## Ir5Cu2Ni [R-3m]
PBEsol+DMFT results
largest lasting magnetic moment of any d shell in the paramagnetic regime: 0.199 Bohr magnetons
largest instantaneous d-shell magnetic moment: 1.075 Bohr magnetons
effective mass enhancement: 1.084

## Ti3Ag3Ir2 [R-3m]
PBEsol+DMFT results
largest lasting magnetic moment of any d shell in the paramagnetic regime: 0.256 Bohr magnetons
largest instantaneous d-shell magnetic moment: 1.636 Bohr magnetons
effective mass enhancement: 1.186

## ZrMnPt2 [Pmmm], +1% (001) biaxial strain, out-of-plane dimension fixed
PBEsol+DMFT results
remark: not the ground state
largest lasting magnetic moment of any d shell in the paramagnetic regime: 3.081 Bohr magnetons
largest instantaneous d-shell magnetic moment: 3.347 Bohr magnetons

## spinel MgTi2O4
PBEsol+DMFT results
largest lasting magnetic moment of any d shell in the paramagnetic regime: 0.395 Bohr magnetons
largest instantaneous d-shell magnetic moment: 1.347 Bohr magnetons
effective mass enhancement: 1.729